With HSE, we obtain for the F_O defect in amorphous InGaZnO4 (at an O position whose bonds measured 1.83 and 1.85 Å to Ga and 1.96 Å to Zn before the defect was introduced) (remark: a learned potential made the glass; not checked against measurements; one site in one model; the ion has left its site, so it's more like an interstitial near a neutral vacancy) a (1+/1-) charge transition level below the CBM of -0.58 eV.
Calculations on N-site Ga substitutional in a freestanding hexagonal BN sheet with r2SCAN+rVV10 (remark: the conduction band edge is a weakly bound state; such values missed their lab check) yield a (1+/0) charge transition level below the CBM of 4.13 eV and a (0/1-) charge transition level below the CBM of 1.30 eV.
With HSE, we obtain for a substitutional nitrogen impurity (N_O) in amorphous In-Ga-Zn-O of composition In:Ga:Zn = 2:1:2 (first shell of the O site before the defect is introduced: Ga at 1.80 Å, Zn at 1.96 Å, In at 2.10 Å) (remark: a learned potential made the glass; not checked against measurements, and a related check on crystals missed; the RPA puts such levels lower in energy; one site in one model) a (1+/1-) charge transition level below the CBM of 0.85 eV.